formation of Al(SiHF$_2$)(CH$_3$)$_2$ from AlH(CH$_3$)$_2$ and SiF$_2$ via gas-phase insertion
functional: PBE0-D3(BJ)//ωB97X-D3(BJ)
reaction enthalpy at 298 K: -135.2 kJ/mol

amorphous indium gallium zinc oxide with an atomic ratio of In:Ga:Zn = 2:1:1, In atom (bonded to 4 O at 2.04 to 2.11 Å), undefected host, quenched structure no. 7
functional: HSE06 on r2SCAN geometries
remark: such values missed their lab check, which had only other elements; a learned potential made the glass; the sign means little, as η is near 1
quadrupole coupling C_Q of ¹¹⁵In: 215 MHz

HZO (HfZrO$_4$) [Pc, No. 7], antimony at the hafnium position, polar orthorhombic phase, Hf and Zr in alternate (001) planes, charge -2, spin 1/2, about C1 symmetry, nucleus: Zr with 7 O at 2.08 to 2.29 Å, 3.33 Å from the atom with the most spin
functional: DD-PBE0 on HSE06 geometries
remark: this charge is never the stable one; a lower, rearranged state exists
net spin on the atom (in its Voronoi cell): 0.251 electrons

aqueous cleavage of the Si-O bond of Si(OH)2-O in the ring Si(OH)2O(SiH2O)4 (a cluster model of SiO2) by F⁻, 3 extra explicit H2O, [etchant] = 1 M, associative pathway
functional: ωB97M-V/C-PCM//B3LYP-D4
remark: this method missed its lab check
Gibbs energy of the reactant complex relative to the separated reactants (25 °C): 3.1 kJ/mol
Gibbs energy of the first transition state relative to the separated reactants (Si-F forms, 25 °C): 18.6 kJ/mol
Gibbs energy of the intermediate relative to the separated reactants (adduct, 25 °C): 7.6 kJ/mol
Gibbs energy of the second transition state relative to the separated reactants (Si-O breaks, 25 °C): 47.3 kJ/mol
Gibbs energy of the product complex relative to the separated reactants (25 °C): 22.7 kJ/mol

pristine W(110), one impact of a neutral 15 eV Ar atom, incidence: normal, aim offset: 0.1 Å from center of widest top-layer gap, impact parameters: 1.57 Å (W, top) and 1.73 Å (W, top), slab: 0 K, depth origin: highest host atom (negative = above)
functional: r2SCAN molecular dynamics
remark: one trajectory, not a mean
kinetic energy of the projectile (at 1.3 fs): 15.02 eV
kinetic energy of the projectile (at 8.9 fs): 14.94 eV
kinetic energy of the projectile (at 16.6 fs): 14.51 eV
kinetic energy of the projectile (at 24.5 fs): 13.16 eV
kinetic energy of the projectile (at 33 fs): 9.58 eV
kinetic energy of the projectile (at 44.5 fs): 1.40 eV

cyclo[C(CHCH$_2$)CHCHCHCHCH]* + O* → cyclo[C(CHCH)CHCHCHCHCH]* + OH* on Mo(321)
functional: rev-vdW-DF2
remark: not checked against measurements
reaction energy (each species adsorbed separately): 0.54 eV

the aqueous half-reaction [FeF2(H2O)4]⁺ + e⁻ ⇌ [FeF2(H2O)4]
functional: ωB97M-V/SMD//B3LYP-D4 with 12 explicit outer waters
remark: the method's mean absolute error on like measurements is 0.19 V
standard reduction potential vs SHE: 0.73 V

clean TiN(100) surface, RuO4 adsorbed on a full inhibitor layer of pyrrole (bound by pyrrole → C4H4N* + ½ H2; 3.9 per nm²), 1.78 nm² periodic slab model
functional: transition-state theory on rev-vdW-DF2//r2SCAN+rVV10
remark: not checked against measurements; the inhibitors move aside, over an unknown barrier; with estimated vibrations
Arrhenius activation energy of molecular desorption (250 °C): 4.38 eV
log10 of the rate constant of molecular desorption in s⁻¹ (150 °C): -34.4
log10 of the rate constant of molecular desorption in s⁻¹ (250 °C): -24.4
log10 of the rate constant of molecular desorption in s⁻¹ (350 °C): -17.6

m-zirconia, diffusion of zirconium-site hafnium via zirconium vacancies, path: the lowest for long-range travel along one line, charge -4
functional: r2SCAN
remark: a rival form or path lies close; not checked against measurements
migration volume (positive if pressure raises the barrier): -4.8 Å³
slope of the migration barrier with tensile biaxial strain in the (001) plane: -4 meV/%
slope of the migration barrier with tensile strain under uniaxial stress along [100]: 14 meV/%

the gas-phase dissociative electron attachment e⁻ + AlH2(OtBu) → AlH2 + OtBu⁻
functional: B2GP-PLYP-D3(BJ)//ωB97X-D3(BJ)
remark: not checked against measurements
thermochemical threshold energy at 0 K: 3.23 eV

the gas-phase reaction SiF3(OiPr) → SiF3(OH) + propene
functional: ωB97M(2)//PBE0-D3(BJ)
remark: not checked against measurements
reaction enthalpy at 298 K: 65.0 kJ/mol

CH2CCHCCH adsorbed on Ni/Si-terminated NiSi(010) (axes b < a < c)
functional: rev-vdW-DF2
remark: this method missed its lab check
adsorption energy (negative if bound): -4.48 eV
formation energy (against CH4(g) and H2(g)): 4.88 eV

amorphous phase of InGaZnO$_4$ (270 K/ps quench), O atom (of a hydroxyl; neighbours Ga at 2.01 Å (which has 4 O), Zn at 2.09 Å (5 O), In at 2.23 Å (5 O); H at 0.975 Å; 0.98 Å from the defect) at an O vacancy holding two H (charge +2; as one H on metal and a hydroxyl; the missing O was bonded to 2 In, 1 Ga and 1 Zn; nearest metals Ga at 1.7 Å, Zn at 2.2 Å, In at 2.3 Å, In at 2.3 Å and In at 3.7 Å)
functional: r2SCAN
remark: not checked against measurements; a learned potential made the glass; without the cell's charged background, about 0.2 eV higher per unit of positive charge; with the core hole its sign may differ
initial-state O 1s binding-energy shift (relative to its element's mean in the defect-free film): 1.06 eV
initial-state O 1s binding-energy shift (relative to the same atom without the defect): 1.34 eV

diamond-cubic germanium [Fd$\bar{3}$m, No. 227], substitutional antimony, q = +1, no scattering by free electrons or holes
functional: HSE06 (partly with r2SCAN force constants) + T-matrix and Boltzmann transport
remark: the same calculation in r2SCAN missed its lab check on dopants that give free carriers
lattice thermal conductivity at 300 K (1e17 defects/cm³): 66.5 W/(m K)
lattice thermal conductivity at 300 K (1e18 defects/cm³): 66.3 W/(m K)
lattice thermal conductivity at 300 K (1e19 defects/cm³): 64.6 W/(m K)
lattice thermal conductivity at 300 K (1e20 defects/cm³): 54.6 W/(m K)
lattice thermal conductivity at 300 K (1e21 defects/cm³): 32.5 W/(m K)

a free-standing (10-10) film of 2 cation layers cut from wurtzite (P63mc) AlN, bare
functional: one-shot HSE06 on r2SCAN+rVV10 orbitals and geometries
remark: this method missed its lab check; it may have no barrier to the lower form; only metastable; the k-mesh can miss a band edge
ionisation energy (from the bulk band edge, mean of both faces): 6.78 eV

electron-impact fragmentation of GaH(NH$_3$) gas into the anion GaH⁻ and the cation NH$_3$⁺
functional: r2SCAN-D4//ωB97X-D3(BJ)
remark: not checked against measurements
thermochemical threshold energy at 0 K: 10.09 eV

Mo(NH)Br* → Mo(NH)* + Br* on the Mo/N-terminated β-Mo$_2$N(001) surface
functional: optB88-vdW//rev-vdW-DF2
remark: the same calculation in rev-vdW-DF2 missed its lab check; the saddle has no imaginary mode on a rigid slab; the program warned about an electronic state
activation barrier from the adsorbed reactant: 0.74 eV

MeCHO adsorbed on Si(100)-(2×1), with one OH and one H on each dimer, and every OH on the same side of the row, undissociated, 0.85 molecules/nm²
functional: r2SCAN+rVV10
remark: at best metastable, as a reacted form is lower in r2SCAN+rVV10
deformation energy of the surface: 0.08 eV
deformation energy of the adsorbate: 0.01 eV
interaction energy of the deformed adsorbate and surface: -0.69 eV
nonlocal dispersion term of the adsorption energy: -0.17 eV

reaction Rh(acac)(cod)* → Rh(CH3C(O)CHC(CH2)O)(cod)* + H* on Rh(111) precovered with 5.7 NH per nm², 1.57 nm² cell, acac: acetylacetonate, cod: 1,5-cyclooctadiene
functional: harmonic transition-state theory on r2SCAN+rVV10//rev-vdW-DF2
remark: the same calculation in rev-vdW-DF2 missed its lab check on clean surfaces' barriers; any barrier to entering the layer is left out; the slab's lower magnetic state isn't used; may be too fast, as any rise to the separated fragments isn't counted
log10 of the reaction probability per collision from the gas (300 °C, if the layer doesn't block it): -0.7

rock-salt magnesium oxide, antimony at the magnesium position, charge state +3, free-carrier scattering neglected, defect concentration 1 × 10²⁰ cm⁻³
functional: HSE06 (partly with r2SCAN force constants) + T-matrix and Boltzmann transport
remark: the same calculation in r2SCAN missed its lab check on dopants that give free carriers
mean phonon-defect scattering rate from the mass change alone (2 THz): 2.4 ns⁻¹
mean phonon-defect scattering rate from the mass change alone (3 THz): 33 ns⁻¹
mean phonon-defect scattering rate from the mass change alone (4 THz): 400 ns⁻¹
mean phonon-defect scattering rate from the mass change alone (6 THz): 68 ns⁻¹
mean phonon-defect scattering rate from the mass change alone (8 THz): 29 ns⁻¹
mean phonon-defect scattering rate from the mass change alone (12 THz): 21 ns⁻¹

gas-phase reaction SiH3Br → SiH2 + HBr
functional: rev-vdW-DF2//ωB97M-V
remark: the same calculation in ωB97M-V missed its lab check on main-group barriers; the saddle lies below the separated products
activation enthalpy at 298 K (one step): 260.5 kJ/mol

polar orthorhombic (Pca21) Hf0.5Zr0.5O2 with Ga on 18.8% of the cation sites and compensating vacancies on 4.69% of the O sites, stress-free, one quasi-random Hf13Zr13Ga6O61 cell, uniform polarization reversal through the tetragonal structure
functional: HSE06 on r2SCAN+rVV10 geometries
remark: not checked against measurements; the tetragonal structure is distorted; the reversed state isn't stable
barrier to reach the tetragonal phase: 7.3 meV per formula unit

gaseous ZnMe(O2CH), name: (formato)(methyl)zinc
functional: binary-encounter-Bethe (BEB) theory on Hartree-Fock orbitals with an ωB97M-V threshold
remark: not checked against measurements
electron-impact ionization rate coefficient (Maxwellian electrons, kT = 2 eV): 1.3e-16 m³/s
electron-impact ionization rate coefficient (Maxwellian electrons, kT = 3 eV): 1.2e-15 m³/s
electron-impact ionization rate coefficient (Maxwellian electrons, kT = 5 eV): 9.3e-15 m³/s
electron-impact ionization rate coefficient (Maxwellian electrons, kT = 10 eV): 5.5e-14 m³/s

an adlayer of hfac on Ir(211), 1.82 nm² cell, hfac: hexafluoroacetylacetonate
functional: rev-vdW-DF2
work function (0.5 per nm²): 5.68 eV
mean Bader charge per adsorbate (0.5 per nm²): -0.77 e
work function (1.1 per nm²): 5.82 eV
mean Bader charge per adsorbate (1.1 per nm²): -0.76 e
work function (1.6 per nm²): 5.92 eV
mean Bader charge per adsorbate (1.6 per nm²): -0.72 e

lithium niobate (LiNbO$_3$) [R3c, No. 161], LiNbO$_3$ prototype, fully relaxed shear in the (0001)[1$\bar{1}$00] slip system
functional: r2SCAN
volume change (at 15% shear strain): 3.6 %
volume change (at 15.8% shear strain): 4.0 %
volume change (at 16.6% shear strain): 4.7 %
volume change (at 17.5% shear strain): 5.3 %

molybdenum disilicide (MoSi$_2$) [I4/mmm, No. 139], C11b phase, under uniaxial tensile stress along [111]
functional: r2SCAN
true tensile stress (at 1% tensile strain): 4.85 GPa
true tensile stress (at 2.5% tensile strain): 11.6 GPa
true tensile stress (at 5% tensile strain): 21.2 GPa
true tensile stress (at 7.5% tensile strain): 28.4 GPa
true tensile stress (at 10% tensile strain): 33.8 GPa

silicon nitride (Si$_3$N$_4$), struck Si lattice atom, structure: β-Si$_3$N$_4$, coordination: 4 N, cell: 182 atoms, temperature: 0 K, knock-on direction: [0.23 0.03 -0.26 1], angle from direction to a bonded neighbor: 60°, impact parameter: 1.2 Å to N 3.4 Å ahead, recoil energy: 35.7 eV, one trajectory
functional: PBEsol on r2SCAN geometries
remark: not checked against measurements; run without spin, though a magnetic state lies lower
energy stored in the relaxed damage: 13.69 eV

the reaction Ru(tmm)* → Ru(CH2C(CH)CH2)* + H* on Ru(0001) precovered with 11.8 O per nm², 1.02 nm² cell, tmm: trimethylenemethane
functional: harmonic transition-state theory on rev-vdW-DF2
remark: this method missed its lab check on clean surfaces' barriers; the layer rearranges into a higher form than its reference, and a lower one may exist
log10 of the forward rate constant in s⁻¹ (200 °C): -4.1
log10 of the forward rate constant in s⁻¹ (300 °C): -1.2
log10 of the forward rate constant in s⁻¹ (400 °C): 0.8
log10 of the backward rate constant in s⁻¹ (300 °C, per site at unit coverages): 7.0

one iron atom on a free-standing graphene sheet with a 21.8° tilt boundary of 5- and 7-membered carbon rings
functional: HSE06+rVV10 on r2SCAN+rVV10 geometries
remark: the same calculation in r2SCAN+rVV10 missed its lab check
binding energy (at its deepest site, against the free atom, positive if bound): 0.64 eV
energy relative to the free atom (at the transition state for passing through): 4.16 eV
energy relative to an adatom on the pristine sheet (at its deepest site): -0.50 eV
energy relative to an adatom on the pristine sheet (at the transition state for passing through): 4.30 eV

Ru(ads) on RuAl(100) (Al termination, O precoverage 14.0 nm⁻²), periodic surface cell of 1.07 square nanometres
functional: r2SCAN+rVV10//rev-vdW-DF2
remark: the same calculation in rev-vdW-DF2 missed its lab check on clean surfaces; the surface itself rearranges; an adsorbed atom has sunk below the surface; an adsorbed state may be short-lived; the layer has a lower arrangement that the search missed; may include a further rebuilding of the surface
formation energy (against Ru(s)): 1.01 eV
change in adsorption energy from the clean surface (positive if weaker): -0.82 eV

Na + Fe system (two neutral atoms in free space), interaction energy as a fraction of the bare internuclear repulsion, lowest state identified
functional: scalar-relativistic r2SCAN
remark: not checked against measurements
screening function (1 Å apart): 0.0125
screening function (1.1 Å apart): 0.00871
screening function (1.2 Å apart): 0.00606
screening function (1.3 Å apart): 0.00432
screening function (1.4 Å apart): 0.00305
screening function (1.5 Å apart): 0.00213

gaseous SiCl2(NMe2), name: dichloro(dimethylamido)silicon
functional: ωB97M-V//ωB97X-D3(BJ)
remark: not checked against measurements
vertical ionization energy: 7.69 eV
adiabatic ionization energy: 6.55 eV
vertical electron affinity: 1.20 eV
adiabatic electron affinity: 2.39 eV
anion vertical detachment energy: 3.33 eV